Calculated properties

| Formula | Case | Theory | Remark | Mean cation–anion bond length in cation layer 1 (numbered from the surface, average of the two faces) [angstrom] |
|---|---|---|---|---|
| free-standing (111) slab of cubic (Fm-3m) HfO2 with 2 cation layers | clean surface | r2SCAN+rVV10 | not checked against measurements | 2.173 |